DFT results

According to HISS, Co on Zr's site in monoclinic ZrO2 (P21/c) (net spin 5 μB at charge 0 and 4 μB at charge -1) (remark: the host also self-traps holes; such values missed their lab check) has a vertical hole photoionization energy of the defect in charge state 0 of 2.94 eV.